Li$_2$AgSbS$_4$ (I$\bar{4}$2m) | MACE-MPA-0 (machine-learned potential) | lowest optical phonon at the zone centre (negative if imaginary): 56.18 cm⁻¹
GaInAsSb (P3m1), -0.75% biaxial strain in the (11-20) plane | PBE0+SOC | volume: 28.3 Å³ per atom
In$_2$Al$_2$AsBi$_3$ (P3m1) | r²SCAN | density: 6.249 g/cm³ | mean distance to the nearest neighbour: 2.695 Å | lattice constant a: 4.510 Å | lattice constant c: 14.86 Å | mean distance from the Bi site to its 4 nearest neighbours: 2.809 Å
α-TeO2 (P41212), +1.2% uniaxial strain along [100] | r²SCAN | static dielectric constant: 21.3; vs experimental value: unstrained TeO2 (paratellurite, P41212): static permittivity 23.44 (single crystal, 300 K)
Ge5Si3C2 (R3m) | PBEsol | calculated band gap: 0.00 eV
SiGe3O8 (P-4), -2.4% biaxial strain in the (001) plane | EV93 | calculated smallest direct gap: 4.687 eV
CuInSiS$_4$ (I$\bar{4}$) | r²SCAN (remark: without LO-TO splitting) | highest zone-center phonon: 521 cm⁻¹
ScTi5W2Zn4 (I4/mmm) | r²SCAN (remark: doubtful: the cell and its end members may not have kept one structure) | energy of mixing from Ti3WZn2 and Sc3WZn2 in the P4/mmm structure: -39.34 meV/atom
LaScS$_2$ (R$\bar{3}$m), on the lattice of LaYS2 | HSE06 (remark: without LO-TO splitting) | highest zone-center phonon: 252 cm⁻¹
AlGa3P2AsSb (Pmm2) | GFN1-xTB (tight binding) | shear modulus (Hill average): 31.34 GPa | Young's modulus (Hill average): 80.90 GPa | highest zone-centre vibration of the computed cell: 361.0 cm⁻¹ | energy of mixing from Ga4P2AsSb and Al4P2AsSb in the Pmm2 structure: -24.33 meV/atom | Poisson's ratio (Hill average): 0.291 | Vickers hardness (empirical estimate): 4.732 GPa
CaPdO3 (Cmcm) | PET-OMAD-S (machine-learned potential) (remark: without LO-TO splitting) | highest zone-center phonon: 624 cm⁻¹
ZnIn$_3$AsS$_4$ (P1) | r²SCAN | calculated band gap: 1.67 eV
Lu$_2$S$_2$Te (P$\bar{3}$m1) | r2SCANh | calculated smallest direct gap: 3.162 eV
Pb$_3$MoO$_6$ (R$\bar{3}$) | HSE06 | lowest optical phonon at the zone centre (negative if imaginary): -107.0 cm⁻¹
MnBi$_2$ (Pnnm), on the lattice of MnSb2 | HSE06 (remark: doubtful: it relaxed to a cell whose proportions differ from the given one's by over 8%) | density of states within about 0.2 eV of the Fermi level: 0.290 states/eV per atom | spin polarisation near the Fermi level: 21.08 % | largest spin moment on one atom: 4.486 μB
Ti$_3$Rh (Pm$\bar{3}$m) | HSE06 | density of states within about 0.2 eV of the Fermi level: 0.843 states/eV per atom | mean Fermi velocity: 3.487 10⁵ m/s